Within HSE06 hybrid DFT, nitrogen on the oxygen site with added fluorine near the interface of a-HfO₂ on a-In₂O₃ (0.6 Å deep in a-In₂O₃, measured from interface 1) (remark: one site in one model; one charge is only metastable; the glass itself may hold the carrier; its depth differs with its charge; this method missed its lab check) is found to have a transition level above valence band of amorphous In2O3 (-1/-2) of 2.42 eV.